Computed values

formula; symmetry; case; functional; density of states within about 0.4 eV of the Fermi energy [states/eV per atom]; spin polarization near the Fermi level [%]; maximum atom-resolved spin moment [Bohr magnetons]; strain energy [meV/atom]; longitudinal stress in uniaxial tension (+) or compression (−) [GPa]
Co9B2Ge4; I-42m; uniaxial strain ε = +4.5% along [001]; PBEsol; 0.862; -23.24; 0.609; 13.27; 9.332